First-principles data

Ta diffusion in bulk Ru was studied in DFT (PBEsol) (remark: the same calculation in r2SCAN missed its lab check), where its activation energy for migration of the Ta–vacancy pair on Ru sites equals 2.44 eV.